Simulation summary

the reaction Rh(C2H4)2(acac)* → Rh(CH3C(O)CHC(CH2)O)(C2H4)2* + H* on Rh(100), acac: acetylacetonate / rev-vdW-DF2 / transition-state C–H bond length for the bond being broken: 1.49 Å / transition-state imaginary-mode wavenumber with immobile slab atoms, sign dropped: 630 1/cm / net Bader charge of the adsorbate at the transition state: -0.42 e / zero-point energy correction to the forward activation energy: -0.15 eV